First-principles data

formula, space group, system, theory, result
Si2CGe, Pmn21, "uniaxial ε_[010] = +2.4%, ε⊥ = 0", rev-vdW-DF2, density of states within about 0.2 eV of the Fermi level 0.172 states/eV per atom
ordered In0.5Al1.5NAs, Cm, -, DFT (r2SCAN), lowest optical phonon at the zone centre (negative if imaginary) 39.38 cm⁻¹